TcBe4Cd3Sn8P16 (I-4, #82) by DFT (r2SCAN) -> energy of formation -0.17 eV/atom
monoclinic vanadium trioxide, species: O2 by r2SCAN+U -> energy to give off O2 7.92 eV per molecule, mass that the first step gives off as O2 3.6 %
Ca2Pd6Sb (C2/m, #12), (001) surface by RPA, on RPBE's structures -> adsorption energy of H in the RPA -0.66 eV
rock-salt YBi (Fm-3m) by the RPA on formation and cohesion (on r2SCAN's orbitals) -> formation energy by the RPA -1.10 eV per atom, cohesive energy by the RPA 4.50 eV per atom; vs experiment: formation enthalpy -44 kcal/mol (NaCl type)
ScSi2 (scandium disilicide) (I41/amd, #141), (107) surface by DFT (r2SCAN) -> surface energy 0.55 J/m2
Mg15Cd9Te8Se16 (P1, #1), non-spin-polarized by HSEsol -> volume 28.6 Å³/atom
KTl(CN)4 (potassium tetracyanothallate(III)) (I41/a, #88) by DFT (r2SCAN) -> electronic permittivity by r2SCAN 2.32
Ta8Pd40Au16C (P4mm, #99), non-spin-polarized by DFT (r2SCAN) -> calculated band gap 0.00 eV
Cu2MgGeTe4 (I-42m), (102) surface by DFT (r2SCAN) (remark: on (102), next to Ge and Te) -> barrier to splitting gaseous H2 in r2SCAN 0.865 eV, transition-state energy for splitting H2 in r2SCAN 0.87 eV, energy of H2's fragments side by side in r2SCAN -0.02 eV
SrLaNiRuO6 (Pc, #7), (001) surface by DFT (r2SCAN) (remark: may be polar) -> surface energy 1.46 J/m2
Pd8SiSe15O40 (P1, #1) by HSE06+D3 -> calculated band gap 2.85 eV
CaZn11 (I41/amd), (310) surface by DFT (r2SCAN) -> surface energy 1.08 J/m2
Nb3Al2N (P4132, #213) by DFT (r2SCAN) -> bulk modulus 208 GPa
In2HfF6 (P-3m1, #164), (10-13) surface by DFT (r2SCAN) (remark: perhaps lowered by a distortion) -> surface energy 0.12 J/m2
BiSb3Te6 (R-3m, #166), point defect Br_i by r2SCAN+rVV10, against HSE06's band edges -> defect's donor level, below the conduction-band bottom 0.41 eV, defect's acceptor level, above the valence-band top 0.12 eV, defect's deepest level, from the nearer band edge 0.12 eV
MgHgTe2 (I-42d, #122) by a fit to the RPA's screening (on r2SCAN's bands) -> inverse range of the screening 1.10 Å⁻¹
Fe3IrSi4 (R3, #146) by DFT (r2SCAN) (remark: the magnetic order is undecided) -> largest atomic moment 1.62 μB, magnetisation 0.00 T, size of the spin polarisation at Fermi level 0.00 %, lead of parallel spins over the best other order -4 meV per magnetic atom
ScRh4In3 (I4/mmm, #139) by DFT (LDA) -> density 10.60 g/cm³, energy above competing phases 1 meV/atom, states at Fermi level 0.41 per eV per atom
Fe2CoPt4Cu (P4mm, #99) by DFT (r2SCAN) -> net moment 1.22 μB/atom
Sb3Se4 (R-3m, #166) by r2SCAN+D4 -> calculated band gap 0.00 eV
Cu2MnTe3 (Pmmn, #59) by r2SCAN+rVV10 -> exfoliation energy 23.0 meV/Å², exfoliation energy without the dispersion term 7.66 meV/Å²
In8Se12S3 (C2/c) by r2SCAN+rVV10 -> energy of formation -0.58 eV/atom
Sr4Pd3Ge (Pmm2), (001) surface by BEEF-vdW, on RPBE's structures -> adsorption energy of H by BEEF-vdW -0.32 eV, adsorption energy of CO by BEEF-vdW -1.30 eV, adsorption energy of H less that of CO by BEEF-vdW 0.98 eV
Zn15RhO16 (Cm) by hybrid DFT (HSE06) -> calculated band gap 1.90 eV